TlCu$_3$Se$_2$ (C2/m, No. 12); r²SCAN; magnetic moment per atom 0.0 μB/atom
LiTa$_3$O$_8$ (P2$_1$/c, No. 14); HSE06; magnetic moment per atom 0.0 μB/atom
Ni$_3$In$_2$O$_8$ (C2/m, No. 12); r²SCAN; magnetic moment per atom 0.0 μB/atom
MoSi2-type OsAl$_2$; r2SCAN-L; magnetic moment per atom 0.0 μB/atom